Computed values

Task: estimate the PBE0-D3(BJ)/SMD//B3LYP-D4 with 12 explicit outer waters result for the aqueous half-reaction [Cu(C3H4N2)(H2O)5]²⁺ + e⁻ ⇌ [Cu(C3H4N2)(H2O)3]⁺ + 2 H2O (ligand, in any protonation state: pyrazole) (remark: the method's mean absolute error on like measurements is 0.19 V).
Answer: standard reduction potential vs SHE 0.58 V

Q: What does LC-ωPBE-D3(BJ)/SMD//B3LYP-D4 with no outer waters and a literature proton hydration energy give for the aqueous half-reaction [MoOCl(OH)3(H2O)]⁻ + e⁻ ⇌ [MoCl(OH)5]²⁻ (remark: the same calculation in ωB97M-V/SMD missed its lab check; the method's mean absolute error on like measurements is 0.44 V)?
A: The standard reduction potential vs SHE is -1.05 V.

Q: What does PBE0-D3(BJ)/SMD//B3LYP-D4 with no outer waters and a literature proton hydration energy give for the aqueous half-reaction [Ir(NH3)6]⁴⁺ + e⁻ ⇌ [Ir(NH3)6]³⁺ (remark: the same calculation in ωB97M-V/SMD missed its lab check; the method's mean absolute error on like measurements is 0.38 V)?
A: The standard reduction potential vs SHE is 2.86 V.

Q: What does ωB97M-V/SMD//B3LYP-D4 with no outer waters and a literature proton hydration energy give for the aqueous half-reaction [Cu(NH2OH)(H2O)5]²⁺ + e⁻ ⇌ [Cu(NH2OH)(H2O)3]⁺ + 2 H2O (ligand, in any protonation state: hydroxylamine) (remark: this method missed its lab check; the method's mean absolute error on like measurements is 0.49 V)?
A: The standard reduction potential vs SHE is 0.72 V.

Task: estimate the ωB97M-V/SMD//B3LYP-D4 with no outer waters result for the aqueous half-reaction [Ru(OH)3(H2O)3]⁺ + H⁺ + e⁻ ⇌ [Ru(OH)2(H2O)4]⁺ (remark: this method missed its lab check; the method's mean absolute error on like measurements is 0.49 V).
Answer: standard reduction potential vs SHE 1.13 V

Q: What does ωB97M-V/C-PCM//B3LYP-D4 with no outer waters give for the aqueous half-reaction [MoO4]²⁻ + 2 H2O + H⁺ + e⁻ ⇌ [MoO(OH)5]²⁻ (remark: the same calculation in ωB97M-V/SMD missed its lab check)?
A: The standard reduction potential vs SHE is -0.77 V.

Task: estimate the ωB97M-V/SMD//B3LYP-D4 with 12 explicit outer waters result for the aqueous half-reaction [CrO2F3]⁻ + H2O + 3 H⁺ + 3 e⁻ ⇌ [CrF3(OH)(H2O)2]⁻ (remark: the method's mean absolute error on like measurements is 0.19 V).
Answer: standard reduction potential vs SHE 1.99 V

Q: What does r²SCAN-D4/SMD//B3LYP-D4 with no outer waters and a literature proton hydration energy give for the aqueous half-reaction [VO2Cl2]⁻ + H2O + e⁻ ⇌ [VOCl2(OH)2]²⁻ (remark: the same calculation in ωB97M-V/SMD missed its lab check; the method's mean absolute error on like measurements is 0.26 V)?
A: The standard reduction potential vs SHE is -0.40 V.

Q: What does ωB97M-V/SMD//B3LYP-D4 with 12 explicit outer waters give for the aqueous half-reaction [Cu(OH)4]⁻ + e⁻ ⇌ [Cu(OH)4]²⁻ (remark: the method's mean absolute error on like measurements is 0.19 V)?
A: The standard reduction potential vs SHE is 1.34 V.

Task: estimate the PBE0-D3(BJ)/SMD//B3LYP-D4 with no outer waters and a literature proton hydration energy result for the aqueous half-reaction [Ru(C3H4N2)(H2O)5]³⁺ + e⁻ ⇌ [Ru(C3H4N2)(H2O)5]²⁺ (ligand, in any protonation state: pyrazole) (remark: the same calculation in ωB97M-V/SMD missed its lab check; the method's mean absolute error on like measurements is 0.38 V).
Answer: standard reduction potential vs SHE 0.72 V

Q: What does DLPNO-CCSD(T)/CBS//B3LYP-D4 plus ωB97M-V/SMD solvation with no outer waters give for the aqueous half-reaction [SnCl3(OH)3]²⁻ + 2 H⁺ + 2 e⁻ ⇌ [SnCl3(OH)]²⁻ + 2 H2O (remark: the same calculation in ωB97M-V/SMD missed its lab check; the method's mean absolute error on like measurements is 0.29 V)?
A: The standard reduction potential vs SHE is 0.21 V.

Q: What does ωB97M-V/SMD//B3LYP-D4 with 12 explicit outer waters give for the aqueous half-reaction [Fe(CN)3(H2O)3] + e⁻ ⇌ [Fe(CN)3(H2O)3]⁻ (ligand, in any protonation state: cyanide) (remark: the method's mean absolute error on like measurements is 0.19 V; a species may have a lower form)?
A: The standard reduction potential vs SHE is 0.61 V.

Q: What does r²SCAN-D4/SMD//B3LYP-D4 with no outer waters give for the aqueous half-reaction [MoOF3(OH)(H2O)] + H⁺ + e⁻ ⇌ [MoOF3(H2O)2] (remark: the same calculation in ωB97M-V/SMD missed its lab check; the method's mean absolute error on like measurements is 0.26 V)?
A: The standard reduction potential vs SHE is 0.19 V.

Task: estimate the ωB97M-V/SMD//B3LYP-D4 with 12 explicit outer waters result for the aqueous half-reaction [Au(C2O4)(H2O)2]⁺ + 2 e⁻ ⇌ [Au(C2O4)(H2O)]⁻ + H2O (ligand, in any protonation state: oxalate) (remark: the method's mean absolute error on like measurements is 0.19 V).
Answer: standard reduction potential vs SHE 1.21 V

Task: estimate the LC-ωPBE-D3(BJ)/SMD//B3LYP-D4 with no outer waters and a literature proton hydration energy result for the aqueous half-reaction [MoO2(OH)(H2O)3]⁺ + e⁻ ⇌ [MoO(OH)3(H2O)] + H2O (remark: the same calculation in ωB97M-V/SMD missed its lab check; the method's mean absolute error on like measurements is 0.44 V).
Answer: standard reduction potential vs SHE 0.55 V

Q: What does PBE0-D3(BJ)/SMD//B3LYP-D4 with 12 explicit outer waters give for the aqueous half-reaction [Mn(OH)(H2O)5]²⁺ + H⁺ + e⁻ ⇌ [Mn(H2O)6]²⁺ (remark: the method's mean absolute error on like measurements is 0.19 V; a structure keeps a stray imaginary mode)?
A: The standard reduction potential vs SHE is 1.36 V.